Simulation summary

r²SCAN run on As2CaIr2 [P4/nmm, #129] finished: calculated electronic band gap Eg with SOC included = 0.00 eV
r²SCAN run on AgPt9Rh2 [P4/mmm, #123] finished: calculated electronic band gap Eg with SOC included = 0.00 eV
r²SCAN run on AlPd6Sb2 [P-62m, #189] finished: calculated electronic band gap Eg with SOC included = 0.00 eV
r²SCAN run on Mo2VW4 [P-1, #2] finished: calculated electronic band gap Eg with SOC included = 0.00 eV
r²SCAN run on BaInPtSn2 [Imm2, #44] finished: calculated electronic band gap Eg with SOC included = 0.00 eV
r²SCAN+rVV10 run on Cl4CsPuRb [I4mm, #107] finished: calculated electronic band gap Eg with SOC included = 0.00 eV
r²SCAN run on Ag6SbO6 [P-31c] finished: calculated electronic band gap Eg with SOC included = 0.00 eV
r²SCAN run on AlCu3Pt12 [P4/mmm, #123] finished: calculated electronic band gap Eg with SOC included = 0.00 eV